First-principles data

CaLa2Se4 in Fd-3m, #227; PBEsol; frequency of the lowest Γ-point optical mode (negative values denote imaginary frequencies): 27.39 cm-1; ε∞ (isotropic average): 5.632; static refractive index n(0) averaged over directions: 2.373; birefringence n∥ − n⊥ relative to the optic axis: 0.000
CaHfO3 in R3c, #161; r²SCAN; frequency of the lowest Γ-point optical mode (negative values denote imaginary frequencies): 160.9 cm-1; ε∞ (isotropic average): 3.992; static refractive index n(0) averaged over directions: 1.998; birefringence n∥ − n⊥ relative to the optic axis: -0.034
BaCoF6 in R-3m, #166; HSE06; frequency of the lowest Γ-point optical mode (negative values denote imaginary frequencies): 22.06 cm-1
WAlO4 in Cmmm, #65, (010)-plane biaxial strain: +1.2%; PBEsol; frequency of the lowest Γ-point optical mode (negative values denote imaginary frequencies): 163.8 cm-1
Al4N3P in Cm; LDA; frequency of the lowest Γ-point optical mode (negative values denote imaginary frequencies): 142.8 cm-1
ScBrI2 in C2/m, #12; r2SCAN+D3(BJ); frequency of the lowest Γ-point optical mode (negative values denote imaginary frequencies): 33.12 cm-1
NbZrC in P3m1; PBEsol; frequency of the lowest Γ-point optical mode (negative values denote imaginary frequencies): 156.8 cm-1
LuNi4Sn in Cmmm, #65; HSE06; frequency of the lowest Γ-point optical mode (negative values denote imaginary frequencies): 58.29 cm-1
Cd2Hg2ZnS5 in I-4m2, #119; PBEsol0; frequency of the lowest Γ-point optical mode (negative values denote imaginary frequencies): 29.74 cm-1
TiSn3S3Se5 in P3m1, #156, [1-100] axis strained by +1.6%, remaining dimensions unchanged; PET-MAD-S 1.6+D3(BJ) (machine-learned potential); frequency of the lowest Γ-point optical mode (negative values denote imaginary frequencies): 15.61 cm-1
Cd2HgZn3Te6 in P3m1, #156; PBEsol; frequency of the lowest Γ-point optical mode (negative values denote imaginary frequencies): 18.25 cm-1
TaTiVN3 in P-6; SevenNet-0 (machine-learned potential); frequency of the lowest Γ-point optical mode (negative values denote imaginary frequencies): 92.29 cm-1